With GGA-PBEsol, we obtain for the point defect Be_i^× in Sr2BeP2 in Cmc21 (30 atoms per supercell, pure elements as reference) a formation energy E_f of 1.14 eV.
Calculations on Ru3Ir in Imm2 with PET-OMAD-S (machine-learned potential) yield an atomic volume of 13.5 A^3/atom.
Calculations on the point defect H_i^× in AuCu7Sn8 in P2/m (32 atoms per supercell, pure elements as reference) with HSE06 hybrid DFT (remark: doubtful: it includes the strain energy of another functional's geometry) yield a formation energy E_f of 0.92 eV.
Calculations on the point defect V_Tl^× in Tl2PdBr4 in P4/mmm (28 atoms per supercell, pure elements as reference) with GGA-PBEsol yield a formation energy E_f of 1.93 eV.
With HSE06 hybrid DFT, we obtain for the point defect Pd_Ca in K2NiF4-type dicalcium silicate (25% Pd-doped) a lattice constant a of 3.638 Å, a c-axis length of 11.48 Å, an average nearest-neighbor distance at the 9-coordinate dopant site of 2.530 Å and a change in average atomic volume of 2.173 %.
With r2SCAN meta-GGA, we obtain for Hf5Zr3N8O4 in Imm2 a calculated bandgap energy of 2.21 eV.
With HSE03, we obtain for sulfur (S) in C2221 an average electron effective mass of 0.68 m_e.
Calculations on a slab model of the (11-20) surface of Ce2In (thickness of about 8 Å, with substitution of the outermost Ce by Y) with GGA-PBEsol yield a mean nearest-neighbour (NN) spacing of 3.018 Å, a thickness d from the bottommost to the topmost atom of 5.606 Å and a distance from a substituted site to the nearest host atom in the film of 3.078 Å.
With GGA-PBEsol, we obtain for RuPdGa2 in P4/mmm (remark: without LO-TO splitting) a top zone-centre optical mode of 235 cm^-1.
Calculations on the point defect V_Cu^× in BaSr2Cu in R3m (28 atoms per supercell, pure elements as reference) with HSE06 hybrid DFT (remark: doubtful: it includes the strain energy of another functional's geometry) yield a formation energy E_f of -0.29 eV.
With WC, we obtain for the point defect H_i^× in LaZnSi in I41md (30 atoms per supercell, pure elements as reference) (remark: doubtful: it includes the strain energy of another functional's geometry) a formation energy E_f of -0.93 eV.
With HSE06 hybrid DFT, we obtain for the point defect Cl_C in alpha-titanium aluminum carbide 312 (1/16 substitution) a DOS near EF (about ±0.4 eV) of 0.268 states/eV per atom.
With rev-vdW-DF2, we obtain for the point defect Lu_Y in YSc2Pd4Zn in R-3m (1/4 substitution) (remark: doubtful: it includes the strain energy of another functional's geometry) a substitution energy of -0.14 eV.
With GGA-PBEsol, we obtain for the (010) surface of InGa3P2As2 in Cm (8.0 Å film) a γ_surf of 0.70 J m⁻².
Calculations on W3CoB3 in Cmcm with r2SCAN+rVV10 yield a DOS near EF (about ±0.4 eV) of 0.404 states/eV per atom.
Calculations on a sheet of ZrSe2 in R-3m (4 layers) with rVV10 yield a cleaving energy of 0.38 J m⁻².
With DSH, we obtain for the point defect V_Hg^× in Cd2HgZnTe4 in Pm (32 atoms per supercell) a calculated widest DOS gap near the Fermi level EF of 1.054 eV and a largest atomic spin magnetic moment of 0.267 Bohr magnetons.
Calculations on the (100) facet of CsRbPdSe2 in Imm2 (thickness t = 11.5 Å) with HISS yield an electron affinity χ of 2.07 eV.
Calculations on Cs2Ti2TeSe3 in P1 with SevenNet-0 (machine-learned potential) yield an E_f of -1.24 eV per atom.
With r2SCAN+SOC, we obtain for the (100) facet of Au3Ag in I4/mmm (thickness t = 6.1 Å) a DOS near EF (about ±0.2 eV) of 0.260 states/eV per atom.
Calculations on MnFe5Ni4 in P4/mmm with GGA-PBEsol yield an E_f of 0.00 eV per atom.
With MS2, we obtain for CdMg3S3Se in Amm2 an E_f of -1.28 eV per atom.
With PET-MAD-S 1.6+D3(BJ) (machine-learned potential), we obtain for ordered Ga0.375Al0.625Sb in R3m a K0 of 52 GPa.
Calculations on the (100) facet of TlSbO4 in Cmmm (thickness t = 10.3 Å) with SOGGA yield a γ_surf of 1.66 J m⁻².
With r2SCAN meta-GGA, we obtain for CsAgSnCl6 in P312 an atomic volume of 34.6 A^3/atom.
Calculations on the point defect In_Sr^× (next to 4 Au and 12 In) in Sr2AuIn7 in P4mm (30 atoms per supercell) with r2SCAN+rVV10 yield a DOS near EF (about ±0.4 eV) of 0.308 states/eV per atom.
Calculations on Sr2Rh4CuSb3 in C222 with PBEsol+DMFT yield a largest long-lived d-shell local moment in the paramagnetic state of 0.073 Bohr magnetons and a largest instantaneous d-shell moment m_inst of 1.154 Bohr magnetons.
With HSE06 hybrid DFT, we obtain for the (010) surface of Y5ZrSb6 in C2/m (12.8 Å film) (remark: doubtful: it includes the strain energy of another functional's geometry) a γ_surf of 1.08 J m⁻².
Calculations on the point defect Pb_Ge in CaMnGe2O7 in C2 (1/6 substitution) with HSE06 hybrid DFT yield a substitution energy of 3.76 eV.
With HSE06 hybrid DFT, we obtain for a slab model of the (100) surface of Al2BP3 (film thickness ~7 Å, plane indexed on the ordered lattice, Sb replacing the outermost P atoms) a calculated bandgap energy of 0.84 eV.
Calculations on SrZn2 in P6/mmm with MVS yield a DOS near EF (about ±0.2 eV) of 0.698 states/eV per atom and an average Fermi velocity of 6.372 10⁵ m/s.
With r2SCAN meta-GGA, we obtain for the (001) facet of YIr4Ga6 in I-42m (thickness t = 4.6 Å) a γ_surf of 1.73 J m⁻².